Calculated properties

Tutton salt K₂Co(SeO₄)₂·6H₂O / HSE / computed electronic band gap 4.66 eV
Na5PaS5 (C2/m) / HSE / computed electronic band gap 3.13 eV
Ag₃WCl₈ (C222, no. 21) / HSE / computed electronic band gap 0.96 eV
Li₂C₂O₄ (P2₁/c, no. 14) / HSE / computed electronic band gap 5.34 eV
Li₂FeScO₄ (Imma, no. 74) / HSE / computed electronic band gap 3.07 eV
Cs₂RbInF₆ (Fm3̄m, no. 225) / r²SCAN / computed electronic band gap 6.35 eV
Sr₇Sn₃N₂ (Cmmm, no. 65) / HSE / computed electronic band gap 0.00 eV
Cs₂CoP₄O₁₂ (P2₁/c, no. 14) / HSE / computed electronic band gap 5.06 eV
Ba4AuBiI2 (P2/m) / HSE / computed electronic band gap 0.00 eV
ordered Ti₂Sn₀.₅Ge₀.₅C (P6̄m2, no. 187) / r²SCAN / computed electronic band gap 0.00 eV
Mg₂PoS (I4̄2d, no. 122) / HSE / computed electronic band gap 2.40 eV
Mn₁₅O₂₀Br₆ (Fm3̄m, no. 225) / HSE / computed electronic band gap 1.40 eV
C10H16MgO14 (P2/m) / HSE / computed electronic band gap 4.04 eV
CdSn₂O₂IBr (Cm, no. 8) / HSE / computed electronic band gap 2.40 eV
C₁₁H₁₉N₄O₄P (P1̄, no. 2) / HSE / computed electronic band gap 5.26 eV
Yb₃B₅O₁₂ (Pmna, no. 53) / HSE / computed electronic band gap 4.40 eV
La₇Nb₃W₄O₃₀ (P1̄, no. 2) / HSE / computed electronic band gap 4.85 eV
PdGa₂ (Cmce, no. 64) / r²SCAN / computed electronic band gap 0.00 eV
Ba₅Ta₄O₁₅ (P3̄m1, no. 164) / GW (G0W0 from r2SCAN) / computed electronic band gap 5.09 eV; vs expt.: band gap = 4.06 eV (undoped)
La₃Ge₇ (Cmmm, no. 65) / r²SCAN / computed electronic band gap 0.00 eV
MgTi₂W (P4/mmm, no. 123) / r²SCAN / computed electronic band gap 0.00 eV
C₈H₅FeNO₂S (P1̄, no. 2) / HSE / computed electronic band gap 4.03 eV
C₁₀H₁₃BiI₂O₂ (C2/c, no. 15) / HSE / computed electronic band gap 3.61 eV
SrEuVO₂Br₂ (I4mm, no. 107) / HSE / computed electronic band gap 1.97 eV